First-principles data

| Formula | Space group | System | lab value | Functional | Remark | Result |
|---|---|---|---|---|---|---|
| TiAl2 | I41/amd | (001) surface, 18.1 Å film | - | DFT (r2SCAN) | - | mean density of states in a window of roughly ±0.2 eV centred on EF 0.398 states/eV per atom |
| CaPdPb | P6̄2m, #189 | neutral Ca_Pd (next to 6 Ca and 3 Pb), vs. pure elements, 27 atoms/cell | - | DFT (r2SCAN) | - | formation energy E_f 1.91 eV |
| (010) marcasite-type FeSe₂ surface | Pnnm, #58 | 11.6-Å-thick slab | - | DFT (r2SCAN) | doubtful | mean distance to the closest neighbouring atom 2.328 angstrom; height difference between the highest and lowest nuclei in the film 10.19 angstrom; minimum atomic pair distance r_min 2.252 angstrom |
| HfNb₂CN₂ | Immm, #71 | - | - | PET-OMat-S (machine-learned potential) | - | lowest q = 0 optical phonon frequency ν_opt (minus sign if imaginary) 93.37 1/cm |
| HfO₂ | P4₂/nmc, #137 | neutral V_O, biaxially strained by +2.25% in the (001) plane, cell of 24 atoms | - | DFT (LDA) | - | largest host-atom relaxation distance 0.084 angstrom |
| Hf₅N₅O₂ | C2/m, #12 | neutral V_N (site 3 of 3), supercell size: 36 atoms | - | DFT (r2SCAN) | - | mean density of states in a window of roughly ±0.4 eV centred on EF 0.107 states/eV per atom |
| PdNiSi₂ | - | (010) slab, thickness t ≈ 12 Å (ordered-cell indices) | - | DFT-PBEsol | - | a 3.368 angstrom; lattice parameter b 5.351 angstrom; mean distance to the closest neighbouring atom 2.325 angstrom; vertical distance between the top and bottom atoms 10.51 angstrom |
| rock-salt SnTe | Fm-3m | (110) surface, 9.1 Å film | SnTe (Fm-3m): electron affinity = 4.2 eV (8e+20 carriers per cm³, from Al-Al2O3-SnTe junction, tunnelling) | hybrid DFT (HSE06) | - | EA 3.77 eV |
| Si₂GeSn | R3m, #160 | neutral Snᵢ, vs. pure elements, 52 atoms/cell | - | DFT-PBE | - | formation energy E_f 2.52 eV |
| In4As3P | P-43m | neutral As-on-In antisite, 32-atom cell, from the pure elements | - | SevenNet-0 (machine-learned potential) | - | formation energy E_f 1.00 eV |
| MoO3 | P4/nmm | - | - | SevenNet-0 (machine-learned potential) | - | VRH shear modulus G 55.37 GPa; isotropic Young's modulus in the Voigt–Reuss–Hill (VRH) scheme 136.4 GPa; C11 254.0 GPa; C12 148.3 GPa; C13 50.32 GPa; C33 51.76 GPa |
| 3C-GeC | - | - | - | TPSS | doubtful: it includes the strain energy of another functional's geometry | mixing enthalpy (reference states: C and Ge, both in space group Fd3̄m) 351.5 meV per atom |